Calculated properties

Compound	Symmetry	Case	Theory	Remark	Isotropic component of the aluminum-27 hyperfine interaction [MHz]	Axial part b of the aluminum-27 hyperfine interaction (A∥ = A_iso + 2b) [MHz]
corundum (Al2O3)	-	Hf-N pair (HfAl–NO), charge +1, spin 1/2, about C1 symmetry, nucleus: Al with 5 O at 1.86 to 2.00 Å and 1 N at 1.91 Å, 1.91 Å from the atom with the most spin	r²SCAN on HSE06 geometries	the isotropic part lacks core polarization	-21.3	1.03
wurtzite AlN	P63mc	Hf on Al's site next to a vacancy of N, charge -1, spin 1/2, about C1 symmetry, nucleus: Al with 3 N at 1.92 to 1.95 Å, 2.76 Å from the atom with the most spin	HSE	the isotropic part lacks core polarization	-46.2	2.84